DFT results

Calculations on a neutral aluminum vacancy defect (Vac_Al) (site 3 of 3) in tetragonal zirconium trialuminide (40-atom cell) with DFT-r2SCAN yield a DOS within ~0.4 eV of E_F of 0.281 states/eV per atom.
Calculations on neutral hafnium on the zirconium site (Hf_Zr) in HfZr2CN2 (P-3m1, No. 164) (24-atom cell) with DFT-r2SCAN yield a DOS within ~0.4 eV of E_F of 0.275 states/eV per atom.
With DFT-r2SCAN, we obtain for TaW (Cmmm, No. 65) a DOS within ~0.4 eV of E_F of 0.689 states/eV per atom.
With DFT-PBEsol, we obtain for a neutral cadmium vacancy defect (Vac_Cd) in Na2CdPb (F-43m, No. 216) (32-atom cell) a DOS within ~0.4 eV of E_F of 0.248 states/eV per atom.
Calculations on a neutral O interstitial in In (Fm-3m) (27-atom cell) with DFT-PBEsol yield a DOS within ~0.4 eV of E_F of 0.458 states/eV per atom.
With LAK, we obtain for MoN (P63/mmc) a DOS within ~0.4 eV of E_F of 0.376 states/eV per atom.
Calculations on Pd substituting for Ru in Ru2IrAg (Pmmm) (25% Pd) with DFT-PBEsol yield a DOS within ~0.4 eV of E_F of 1.134 states/eV per atom.
With DFT-r2SCAN, we obtain for Pb substituting for Ag in AgSbTe2 (R-3m) (1 in 7) a DOS within ~0.4 eV of E_F of 0.204 states/eV per atom.